DFT results

Task: estimate the ωB97M-V//ωB97X-D3(BJ) result for the gas-phase reaction GeH₄ + HCl → GeH₃Cl + H₂.
Answer: ΔH_rxn at 298 K -53.2 kJ/mol, ΔG of reaction at 100 °C and 1 bar -49.7 kJ/mol, ΔG of reaction at 200 °C and 1 bar -49.1 kJ/mol, ΔG of reaction at 300 °C and 1 bar -48.7 kJ/mol and ΔG of reaction at 400 °C and 1 bar -48.4 kJ/mol

Task: estimate the r²SCAN ΔSCF on r²SCAN+rVV10 geometries result for an N atom (in ClH3NSi; bonded to 2 H and Si; accepting an H bond from N) of the adsorbed product of the step N-SiHCl2* + NH3 → N-SiHCl(NH2)* + HCl (earlier: SiHCl3 binds at N-H and loses Cl as HCl) on (0001)-oriented β-Si₃N₄ with surface concentrations of 6.0 × 10¹⁴ NH₂/cm² and 6.0 × 10¹⁴ NH/cm² (surface concentration Γ = 0.67 nm⁻²) (remark: not checked against measurements; the product may have lower forms).
Answer: ΔEB(N 1s) relative to N bound to 3 H in NH₃(g) -2.13 eV, initial-state contribution to the N 1s core-level shift relative to N bonded to 3 H in gas-phase NH₃ -0.08 eV and final-state contribution to the N 1s core-level shift relative to N bonded to 3 H in gas-phase NH₃ -2.05 eV